{"formula": "ThRu₃Si₂", "sg": "P6/mmm", "xc": "GGA-PBEsol", "volume [Å³ per atom]": 16.1}
{"formula": "BaTaTe₃", "sg": "P6₃/mmc", "xc": "PET-OMAD-S (machine-learned potential)", "shear modulus (Hill average) [GPa]": 14.09, "Young's modulus (Hill average) [GPa]": 38.15, "elastic constant C11 [GPa]": 66.11, "elastic constant C12 [GPa]": 35.96, "elastic constant C13 [GPa]": 22.98, "elastic constant C33 [GPa]": 95.63}